Calculated properties

Within r2SCAN meta-GGA, an In atom (neighbours O at 2.06, 2.13, 2.18, 2.21, 2.22 and 2.33 Å; nearest metal Ga at 3.02 Å; 3.66 Å from the defect) at an O vacancy holding one H (charge 0; as H on metal; the missing O was bonded to 3 In and 1 Ga; nearest metals Ga at 1.9 Å, In at 2.6 Å, In at 2.6 Å, In at 3.2 Å and Ga at 3.2 Å) in amorphous InGaZnO4 of low density (5.53 g/cm³) (remark: not checked against measurements; a learned potential made the glass; this method's Ga and In couplings were 30 to 70% too small in two measured radicals; the isotropic part lacks core polarization; this form is never the stable one in HSE06) is found to have an A_iso(¹¹⁵In) of 26.0 MHz, a ¹¹⁵In A-tensor principal value (smallest by absolute value) of 23.5 MHz, an intermediate-magnitude principal value of the ¹¹⁵In hyperfine tensor of 24.1 MHz and a principal ¹¹⁵In hyperfine coupling constant of greatest magnitude of 30.4 MHz.